With RPBE on r2SCAN geometries, we obtain for vacancy-assisted Pt migration in molybdenum monocarbide (space group P-6m2) (on the Mo sublattice, in a pair with one Mo vacancy) (remark: not checked against measurements) a solute–vacancy binding enthalpy at 0 K (positive when the pair is bound) of 0.77 eV.